α-cristobalite SiO<sub>2</sub>(101) surface with 4.9 single silanol groups per nm², band of the bend of OH bonded to Si (mixed with the Si-O stretch of OH bonded to Si; 2 modes per cell) at the reacting site before the step O-SiMe3* + MgCp2 → O-Mg(C5H5)* + Si(C5H5)Me3 (earlier: SiMe3(NMe2) binds at O-H and loses NMe2 as HNMe2), 1.6 nm² cell
functional: r2SCAN+rVV10
remark: not checked against measurements
IR intensity per cell from the dynamic dipole normal to the surface: 240 km/mol